r2SCAN meta-GGA predicts that the P_O defect in monoclinic HfO2 (P21/c, #14) (O_3c site, defect charge -1, off-site relaxation of P) has a displacement of P from the lattice site of 0.84 Å.